Calculated properties

1. the reaction CCHCHCC* → CHCC* + CHC* on Si-terminated Mo5Si3(110): RPBE//rev-vdW-DF2 (remark: not checked against measurements) reaction energy with each species adsorbed separately 0.68 eV
2. the reaction HCOOH* → HCO* + OH* on Mo(110) precovered with 4.5 N(CH3)2 per nm², 1.12 nm² cell: RPBE//rev-vdW-DF2 (remark: not checked against measurements; the layer rearranges into a higher form than its reference, and a lower one may exist) reaction energy with each species adsorbed separately -1.09 eV
3. missing O atom with F added, near the boundary of amorphous ZrO2 on amorphous SiO2, 1.2 Å into the amorphous ZrO2 from interface 1: r2SCAN (remark: one site in one model; shallow levels aren't counted; includes a wider rearrangement of the stack; its depth differs with its charge) lowest-formation-energy charge state across the whole amorphous ZrO2 band gap 1 e
4. [TeO(HO2)(OH)2]⁻ in aqueous solution, seesaw, singlet, ligand bound by 1 O, protonated at O; ligand, in any protonation state: peroxide: B3LYP-D4/C-PCM with 12 explicit outer waters Te–O(ligand) distance (mean) 2.246 Å, mean bond length ⟨Te–O_oxo⟩ 1.881 Å, mean tellurium–oxygen distance for coordinated OH⁻ 2.033 Å, number of solute–outer water hydrogen bonds with the solute as donor 2, number of hydrogen bonds donated to the solute by outer-shell water molecules 8
5. bilayer of GaSe-type GaInSe2 (Se-In-Ga-Se from the bottom) on GaSe-type GaInSe2 (Se-Ga-In-Se from the bottom) in AbbA BaaB stacking, sites lettered from the bottom, anions in capitals: optB86b-vdW (remark: not checked against measurements) in-plane rigid-layer mode frequency 12.0 cm⁻¹, rigid-layer compressional mode frequency 24.7 cm⁻¹
6. rutile SnO2, substitutional Mo impurity at the Sn site (Mo_Sn), charge 0, spin 1, about C2h symmetry, nucleus: Sn with 6 O at 2.06 to 2.08 Å, 3.2 Å from the atom with the most spin, mean of 2 alike: DD-PBE0 on HSE06 geometries ∫(ρ↑ − ρ↓) dV over the atom's Voronoi cell 0.014 electrons
7. ligand dissociation (Al(N(CH3)2)3Cl* → Al(N(CH3)2)2Cl* + N(CH3)2*) on the Al/Ru termination of RuAl(110): RPBE//rev-vdW-DF2 (remark: this method puts whole depositions too far uphill) reaction energy with each species adsorbed separately -0.72 eV
8. 4H-SiC (P63mc) with S on 1.56% of the Si sites (7.6×10²⁰ cm⁻³), periodic array of neutral dopants, site beside 4 C (hexagonal), at the undoped r2SCAN lattice, site symmetry m, no spin-orbit coupling: HSE06 on r2SCAN geometries (remark: not checked against measurements; another form is close in energy, and other methods may prefer it) computed average energy of the dopant-induced band in the gap above Ev 1.22 eV, computed energy of the in-gap impurity band bottom with respect to the valence band edge 1.11 eV, computed upper limit of the impurity-induced band of gap states above the valence band maximum (VBM) 1.31 eV, fractional occupancy f of the in-gap impurity band 100 %, degree of localisation on S of the impurity band in the gap 22 %, contribution of the atoms neighboring S to the in-gap impurity band 40 %
9. beta-Si3N4, substitutional Ir impurity at the Si site (Ir_Si), charge 0, spin 1/2, about Cs symmetry: r2SCAN on HSE06 geometries total iridium spin population 0.54 electrons, total nitrogen spin population 0.40 electrons, total silicon spin population 0.06 electrons
10. sapphire (Al2O3), substitutional Au impurity at the Al site (Au_Al), net spin 1 μB at charge -1 and 0 μB at charge -2: HSE06 ΔQ (-1/-2) 6.34 amu^½ Å, max. atomic displacement, -1/-2 0.43 Å
11. ZB GaAs, As–H complex (As_Ga–H_i), charge 0, spin 1/2, about C3v symmetry, nucleus: As with 3 Ga at 2.45 to 2.46 Å and 1 As at 2.52 Å, with the most spin, mean of 3 alike: HSE06 (remark: this charge is never the stable one; the isotropic part lacks core polarization; in a test radical the isotropic part was over 25% off the all-electron value) ⁷⁵As principal hyperfine coupling constant of smallest magnitude 70.8 MHz, intermediate-magnitude principal value of the ⁷⁵As hyperfine tensor 71.9 MHz, ⁷⁵As hyperfine principal component Azz (largest in magnitude) 265 MHz
12. F on O's site in amorphous InGaZnO4 of low density (5.24 g/cm³), at an O site originally bonded to Ga at 1.82 Å, Ga at 1.89 Å, Zn at 2.03 Å: HSE06 (relaxed in HSE06) (remark: a learned potential made the glass; not checked against measurements; one site in one model) Fermi level, counted upwards from the conduction band minimum, at which the ion takes two electrons and parts into a neutral O vacancy and a distant ion (charge +1) 0.58 eV
13. oxygen interstitial near the heterointerface of an amorphous HfO2 film on amorphous InGa3Zn2O8, 6.3 Å into the amorphous InGa3Zn2O8 from interface 1, bonded to 1 Ga + 1 O at charge +1, bonded to 1 Ga + 1 In + 2 Zn at charge -2: HISS (remark: one site in one model; includes a wider rearrangement of the stack; the defect moves or rebonds away from this site; not converged with the cell's size; its depth differs with its charge; the same calculation in HSE06 missed its lab check) effective correlation energy U_eff at charge state 0 1.93 eV, effective correlation energy U_eff at charge state -1 -1.74 eV
14. gaseous PbMe, name: methyllead: binary-encounter-Bethe (BEB) theory on G0W0 levels//ωB97X-D3(BJ) (remark: not checked against measurements; too low, as an outer core shell is left out) total electron impact ionisation cross-section at 50 eV 8.84 Å², total electron impact ionisation cross-section at 70 eV 8.57 Å², total electron impact ionisation cross-section at 100 eV 7.76 Å², total electron impact ionisation cross-section at 200 eV 5.59 Å², total electron impact ionisation cross-section at 500 eV 3.06 Å², total electron impact ionisation cross-section at 1000 eV 1.80 Å²
15. rutile TiO2, clean (110) surface, ordered monolayer of the carboxylic acid C8H8O2 (R-COOH → RCOO* + H*, R = benzyl, H* on a surface anion), 3.49 molecules per nm², 2 per cell: BEEF-vdW on rev-vdW-DF2 geometries (remark: this kind of calculation missed its lab check; sensitive to the slab's thickness; such changes were mostly too negative) work function change upon coating (vacuum level shift, no band bending) -0.91 eV
16. Mg/Ti co-substituted wurtzite AlN with cation-site fractions of 16.7% Mg and 16.7% Ti, (0001) film at +2% biaxial strain, one quasi-random Al32Mg8Ti8N48 cell, uniform polarization reversal through the layered hexagonal structure: HSE06 on r2SCAN+rVV10 geometries (remark: not checked against measurements) polarization reversal barrier 126.2 meV per formula unit
17. near-interfacial Ge_i defect in a heterostructure of HfO2/SiO2 on Si0.75Ge0.25(001) epitaxially strained to Si, 1.4 Å into the amorphous SiO2 from interface 4, the lower (001) face of Si0.75Ge0.25 against SiO2, bonded to 3 O at charge +2, bonded to 1 H + 1 O + 2 Si at charge 0: r2SCAN (remark: one site in one model; the defect moves or rebonds away from this site; not converged with the cell's size; its depth differs with its charge; the same calculation in HSE06 missed its lab check) effective correlation energy U_eff at charge state +1 -1.93 eV
18. EtOH adsorbed on zinc-blende ZnS(110), with one H2S for each top Zn, a third of them split into SH and H, coverage 0.82 per nm², intact: r2SCAN+rVV10 adsorption-induced deformation energy of the surface 0.17 eV, E(adsorbate in adsorbed geometry) − E(relaxed free adsorbate) 0.02 eV, adsorbate-slab interaction energy, excluding deformation energies -0.77 eV, non-local dispersion part of the adsorption energy -0.18 eV
19. Cl interstitial in amorphous Ga-Zn-O (Ga:Zn = 1:2), at a site where it rests at charge -1 as a chloride ion, with Cl bonded to Zn at 2.29 Å, Zn at 2.59 Å, Zn at 2.78 Å, Zn at 2.79 Å, Fermi level at the conduction band minimum, against ½Cl2: HISS (remark: a learned potential made the glass; not checked against measurements; one site in one model; includes a lasting rearrangement of the glass) formation energy in charge state -1 -1.80 eV
20. InP (F-43m), Bi on P's site at the P core of the 90° Shockley partial, Burgers vector 1/6⟨112⟩, line along ⟨110⟩, glide plane (111), core structure: glide set, with the double-period reconstruction, one defect per 16.7 Å of line: r2SCAN (remark: this method missed its lab check in Si) binding energy to the dislocation (positive = attractive) at a Fermi level 0.49 eV above the VBM 0.54 eV, binding energy to the dislocation (positive = attractive) at a Fermi level 1.03 eV above the VBM 0.54 eV
21. SnF4(001), reaction Sn(SCH3)2* + 2 F* → Sn vacancy + SnF2(SCH3)2(g) at a top Sn atom (originally bonded to 6 F), 1.65 nm² cell: rev-vdW-DF2//r2SCAN+rVV10 (remark: not checked against measurements; a state may be metastable) desorption energy of the volatile etch product 3.05 eV
22. wurtzite GaN, Cd–Mn complex (Cd_Ga–Mn_Ga), in its lowest form at each charge: HSE06 (remark: not checked against measurements) P_min (q = +1, EF at VBM), lowest principal value of the elastic dipole tensor Pij (P > 0 for expansion) 6.6 eV, elastic dipole tensor, middle principal component, q = +1, EF at VBM, positive if the defect expands the lattice 9.1 eV, largest elastic dipole eigenvalue at charge +1, Fermi energy at the valence-band maximum (positive if the lattice expands) 9.2 eV
23. wurtzite BeO (No. 186), substitutional B impurity at the Be site (B_Be), charge +1, C3v symmetry, atom: the defect's B, with 4 O as neighbours: PBEsol at r2SCAN's lattice Einstein wavenumber ν̃_E in the stiffest direction with the remaining atoms held fixed 838 cm⁻¹
24. ferroelectric orthorhombic HfO2, Ta–H complex (Ta_Hf–H_i), charge -1, spin 1/2, about C1 symmetry, nucleus: Hf with 7 O at 2.04 to 2.25 Å, 3.4 Å from the atom with the most spin: DD-PBE0 on HSE06 geometries (remark: hardly checked against measurements for such a metal; the electron may be partly the host's own; the isotropic part lacks core polarization) ¹⁷⁷Hf isotropic hyperfine parameter a_iso 20.7 MHz, ¹⁷⁷Hf anisotropic hyperfine parameter b (A∥ = a + 2b) -0.58 MHz
25. La_Pd substitutional defect in amorphous Pd80Si20, mean over sites: r2SCAN (remark: a learned potential made the glass) Bader charge on the La atom 1.50 e, Bader atomic volume of La 18.1 Å³, μ(La) 0 Bohr magnetons, nearest-neighbor distance of La 2.77 Å
26. the gas-phase abstraction Si(CH3)4 + O → Si(CH2)(CH3)3 + OH: r2SCAN-D4//ωB97X-D3(BJ) ΔrH(298 K) -29.1 kJ mol⁻¹
27. O DB back-bonded to one Si near SiO2/Si(001), structure model 3, 5.3 Å into the amorphous SiO2 from interface 1, total charge 0, reaction: O-H → bare O + H on a nearby anion: r2SCAN + harmonic transition-state theory (remark: one path at one site in one model; only H's modes are counted; no tunnelling; not checked against measurements) kf,H/kf,D at 125 °C 2.6, kf,H/kf,D at 400 °C 2.0, kinetic isotope effect on the reverse rate constant, kH/kD, at 125 °C 2.7, kinetic isotope effect on the reverse rate constant, kH/kD, at 400 °C 2.0
28. H adatom on H-precovered (17.2 per nm²), Al-terminated Al3Ta(110), 1.4 nm² cell: rev-vdW-DF2 (remark: the surface itself rearranges; the search may have missed a lower arrangement of the layer; may include a further rebuilding of the surface) sum of net atomic Bader charges over the adsorbate -0.68 e, change in work function due to adsorption 0.32 eV, highest-frequency harmonic mode of the adsorbate 1841 cm⁻¹
29. Ga7AlAs8 (No. 216), O in an interstitial position (O_i), an ordered alloy: r2SCAN with HSE06 band edges (remark: a lower state may be missing; spin-orbit coupling matters here, and is left out; a charge may not be stable) trap level Et − Ev (0/-2) 1.27 eV, trap depth Ec − Et (0/-2) 0.21 eV
30. 2H-AlN, Ga–vacancy complex (Ga_Al–V_Al), charge -2, spin 1/2, about Cs symmetry, nucleus: Al with 4 N at 1.88 to 1.90 Å, 4.6 Å from the atom with the most spin, mean of 2 alike: HSE06 (remark: the isotropic part lacks core polarization) principal ²⁷Al hyperfine coupling of smallest magnitude 0.05 MHz, intermediate-magnitude principal component of A(²⁷Al) 0.07 MHz, largest-magnitude principal value of the ²⁷Al hyperfine tensor 3.25 MHz
31. HfZrO4 (No. 7), La–vacancy complex (La_Hf–V_O), polar orthorhombic phase, Hf and Zr in alternate (001) planes, charge -2, spin 1/2, on the O site with 2 Hf and 1 Zr at a mean 2.11 Å, about C1 symmetry, nucleus: Zr with 7 O at 2.00 to 2.29 Å, with the most spin: r2SCAN on HSE06 geometries (remark: hardly checked against measurements for such a metal; the orbital term is left out, and may be large; the isotropic part lacks core polarization; in a test radical the isotropic part was over 25% off the all-electron value) ⁹¹Zr dipolar hyperfine term T (A∥ = a_iso + 2T) -9.30 MHz
32. the reaction CHCCHCHCHCC* → CCCHCHCHCC* + H* on Rh(100): rev-vdW-DF2 C-H bond length in the transition state (breaking bond) 1.58 Å, ν_imag of the transition state (magnitude, slab frozen) 798 cm⁻¹, Q_ads^TS (Bader, net) -0.88 e, ΔZPE‡ (forward) -0.14 eV